Computed values

YAlC [Cmcm] by vdW-DF3-opt2 => mass density 4.01 g/cm3, ΔE vs. competing phases 191 meV per atom, N(E$_F$) 0.23 per eV per atom
Fe12Rh [R-3] by r²SCAN => mass density 8.20 g/cm3, ΔE vs. competing phases 22 meV per atom, atomization energy per atom 4.75 eV atom⁻¹, N(E$_F$) 0.65 per eV per atom
Lu$_2$Mo$_4$O$_{15}$ [P$\bar{1}$] by r2SCAN+U => mass density 5.35 g/cm3, ΔE vs. competing phases 11 meV per atom
potassium tetraborate (K$_2$B$_4$O$_7$) [P$\bar{1}$] by r²SCAN => mass density 2.50 g/cm3, ΔE vs. competing phases -19 meV per atom, atomization energy per atom 6.13 eV atom⁻¹
Li4Cu3Mn3Sn2O16 [C2/m] by r²SCAN => mass density 4.98 g/cm3, ΔE vs. competing phases 57 meV per atom, atomization energy per atom 4.54 eV atom⁻¹, N(E$_F$) 0.11 per eV per atom
Ti3Ni4Sb4 [I-42m] by r²SCAN => mass density 7.16 g/cm3, ΔE vs. competing phases -127 meV per atom, atomization energy per atom 4.52 eV atom⁻¹
PN$_9$S [P2$_1$/c] by r2SCAN+rVV10 => mass density 1.81 g/cm3, ΔE vs. competing phases 615 meV per atom, atomization energy per atom 4.05 eV atom⁻¹
magnesium metasilicate post-perovskite by r²SCAN => mass density 4.11 g/cm3, ΔE vs. competing phases 249 meV per atom, atomization energy per atom 5.79 eV atom⁻¹; vs measured: MgSiO3 (phase not stated): density 3.192 g/cm³ (298 K, monoclinic crystals)